Simulation summary

1. triclinic ZrGe4O10 (P-1): r²SCAN bulk modulus 238 GPa